Computed values

Within HSE06 on r2SCAN geometries, an O atom (neighbours Ga at 1.81 Å (which has 4 O), Ga at 1.85 Å (3 O), Zn at 2.00 Å (4 O); 2.78 Å from the defect) at an O vacancy (charge +1; the missing O was bonded to 1 In, 2 Ga and 1 Zn; nearest metals Ga at 1.7 Å, Zn at 2.2 Å, In at 2.6 Å, Ga at 2.8 Å and Ga at 3.1 Å) in amorphous In-Ga-Zn oxide (In:Ga:Zn = 1:3:6) (remark: a learned potential made the glass; this form is never the stable one in HSE06) is found to have a site-projected s spin magnetisation (PAW sphere) of 0.004 electrons and an α minus β p-electron population in the atom's PAW sphere of 0.043 electrons.
Within DFT (r2SCAN), a +2 charged peroxide defect (self-trapped holes) in amorphous InGaZnO4 (on atoms no more than a few Å from an O site at the VB top that originally had Zn–O bonds of 1.87 and 1.90 Å and one In–O bond of 2.06 Å) (remark: a learned potential made the glass; not checked against measurements, and a related check on crystals missed; a single hole may be bound too weakly; one site in one model; a lower form of another sort isn't counted; the holes would rather be in the valence band) is found to have an effective electron–electron correlation energy U of -0.34 eV.
Within HSE06 ΔSCF, an O atom (bonded to 2 Si at 1.60 to 1.61 Å with an angle of 141°; 2.6 Å into the amorphous SiO2 from the SiO2/HfO2 interface nearest the channel's lower face) in a stack of HfO2/SiO2/(110) Si heterostructure (remark: atoms' shifts narrowly missed their lab check; one small model of the interface) is found to have an O 1s core-level shift (CLS) from the average BE inside the amorphous SiO2 covering the channel's upper face of -0.33 eV.
Within r2SCAN+rVV10//rev-vdW-DF2, the reaction Ir(acac)(CO)2(g) → Ir(s) + 13/4 C(s) + 2 CO2(g) + 7/4 CH4(g) (acac: acetylacetonate) (remark: this method missed its lab check, putting depositions too far uphill) is found to have a ΔE_el for the reaction of -2.59 eV, a Gibbs free energy of reaction at 200 °C and 1 bar partial pressure of each gas of -4.23 eV, a Gibbs free energy of reaction at 300 °C and 1 bar partial pressure of each gas of -4.54 eV and a Gibbs free energy of reaction at 400 °C and 1 bar partial pressure of each gas of -4.84 eV.
gas-phase dissociative attachment (e + W(CO)5(NH3) → CO + W(CO)4(NH3)⁻) was studied in ωB97M-V//ωB97X-D3(BJ) (remark: not checked against measurements), where its E_th (thermochemical, 0 K) equals 0.54 eV.
an isolated system of one neutral chlorine atom and one neutral titanium atom (putative electronic ground state) was studied in scalar-relativistic r2SCAN, where its E(HOMO) at a distance of 0.2 Å equals -5.61 eV, its E(HOMO) at a distance of 0.25 Å equals -3.60 eV, its E(HOMO) at a distance of 0.3 Å equals -4.11 eV, its E(HOMO) at a distance of 0.35 Å equals -3.91 eV, its E(HOMO) at a distance of 0.4 Å equals -4.02 eV and its E(HOMO) at a distance of 0.45 Å equals -4.10 eV.
Within ωB97X-D3(BJ), gaseous H2 (name: hydrogen) is found to have a r(H-H) of 0.744 Å.
Within HSE06 on r2SCAN geometries, an O atom (bonded to 2 In and 1 Zn; 2.61 Å from the defect) at interstitial H (charge -1; as H on metal; nearest metals In at 1.9 Å, In at 1.9 Å, Zn at 2.8 Å, Zn at 2.9 Å and In at 3.1 Å) in amorphous In-Zn mixed oxide with a molar In-to-Zn ratio of 5:1 (remark: such values missed their lab check; a learned potential made the glass; usually not the lowest form at this charge; includes a lasting rearrangement of the glass) is found to have a C_Q(¹⁷O) of 5.67 MHz.
Within B2GP-PLYP-D3(BJ)//ωB97X-D3(BJ), the gas-phase dissociative ionization e⁻ + EtPO3H2 → CH3CHP(O)(OH)2⁺ (rearranged) + H + 2 e⁻ (parent molecule: ethylphosphonic acid) (remark: not checked against measurements) is found to have an E_th (thermochemical, 0 K) of 10.49 eV.
Within hybrid DFT (HSE06), interstitial tantalum (Ta_i) in c-elemental silicon (energetically preferred configuration in each charge state) is found to have a V_rel (q = -1, E_F = VBM) of 3.7 Å³, a relaxation volume ΔV_rel of the -1 charge state, Fermi energy at the conduction band edge of 6.6 Å³, a strain derivative of the defect formation energy, dE_f/dε, for biaxial tension in the (001) plane, q = -1, E_F at the VBM of -29 meV/% and a ∂E_form/∂ε for [110] uniaxial loading with free lateral relaxation, tensile strain positive, charge -1, Fermi energy at the VBM of -13 meV/%.
the gas-phase ion-pair formation e⁻ + Si(allyl)F3 → SiF3⁻ + allyl⁺ + e⁻ was studied in B2GP-PLYP-D3(BJ)//ωB97X-D3(BJ) (remark: not checked against measurements), where its E_th (thermochemical, 0 K) equals 9.23 eV.
The reaction [C2F3O2]* + Ru(EtCp)2 → EtCp* + [C2F3O2]Ru(EtCp) (Ru(EtCp)2 = bis(ethylcyclopentadienyl)ruthenium) at a full inhibitor layer of CF3COOH (bound by CF3COOH + OH* → C2O2F3* + H2O; 3.4 per nm²) on amorphous SiO2 with 4.1 OH per 100 Å² of surface (A = 1.45 nm² per cell) was studied in HSE06-D3(BJ)//r2SCAN+rVV10 (remark: not checked against measurements; one patch of a glass that a learned potential made; the slab has a lower form), where its energy of the adsorbed products relative to the separated reactants equals 2.46 eV and its overall reaction energy, separated reactants to separated products equals 2.43 eV.
Within r2SCAN+rVV10, a pseudomorphic Mo overlayer on Al(111) (3-monolayer film) is found to have an electronic work function (EWF) of 4.62 eV, a shortest interfacial bond length to substrate Al of 2.73 Å, a top-layer spin magnetic moment per atom (Hirshfeld, absolute value) of 0.00 μB and a surface-layer d-band centre with respect to the Fermi level of -0.13 eV.
Co5 cluster on Rh(111) (lowest-lying isomer found, unreacted with the support) was studied in r2SCAN+rVV10 (remark: this method missed its lab check; the slab's magnetism may be an artefact), where its cluster binding energy per atom vs. separated adatoms on the surface (positive = bound) equals 0.47 eV, its energy to remove one atom from the cluster as an isolated adatom equals 0.76 eV, its per-atom atomisation energy of the adsorbed cluster into gas-phase atoms, leaving the clean slab equals 4.28 eV and its E_frag (3 + 2 atoms, fragments adsorbed) equals 1.05 eV.
Within DFT (r2SCAN), interstitial iodine diffusion in CuAl2 (copper dialuminide) [I4/mcm, #140] (on the way I takes a site of Al and pushes that atom out, at the highest saddle for diffusion along [001], I next to 7 Al and 4 Cu, host Al displaced off the lattice sites) (remark: rough, from a coarse k-mesh) is found to have a V_rel of 48.8 Å³.
Within binary-encounter-Bethe (BEB) theory on Hartree-Fock orbitals with an ωB97M-V threshold, gaseous Si(O)HMe (name: hydrido(methyl)oxosilicon) (remark: not checked against measurements) is found to have a total cross section for ionization by electron impact at 12 eV of 0.168 Å², a total cross section for ionization by electron impact at 15 eV of 0.765 Å², a total cross section for ionization by electron impact at 20 eV of 2.36 Å², a total cross section for ionization by electron impact at 30 eV of 4.88 Å², a total cross section for ionization by electron impact at 50 eV of 7.02 Å² and a total cross section for ionization by electron impact at 70 eV of 7.53 Å².